Calculated properties

orthorhombic Mo3N5(001) surface in Cmcm | r2SCAN (remark: on (001), O next to Mo, H to Mo and N) | r2SCAN transition-state energy for H2O dissociation -0.14 eV